With DD-PBE0 on HSE06 geometries, we obtain for the (Si_C + V_C) complex in diamond (carbon) (charge 0, spin 1, about D3d symmetry, nucleus: C with 4 C at 1.53 to 1.55 Å, 2.46 Å from the atom with the most spin, mean of 12 alike) an isotropic HFCC for ¹³C of 3.80 MHz, a ¹³C anisotropic hyperfine parameter b (A∥ = a + 2b) of 1.38 MHz and an integrated spin magnetization in the atom's Voronoi volume of 0.018 electrons. Calculations on P on Si's site next to a vacancy of C in 3C-SiC (F-43m) (3C polytype, charge 0, spin 1/2, about Cs symmetry, nucleus: C with 4 Si at 1.88 to 1.89 Å, 1.89 Å from the atom with the most spin, mean of 2 alike) with HSE06 yield an isotropic HFCC for ¹³C of 8.96 MHz, a ¹³C anisotropic hyperfine parameter b (A∥ = a + 2b) of 3.08 MHz, an integrated spin magnetization in the atom's Voronoi volume of 0.031 electrons, an atomic s spin population ρ_s (PAW sphere) of 0.002 electrons and a l = 1 component of the spin population in the atom's PAW sphere of 0.012 electrons.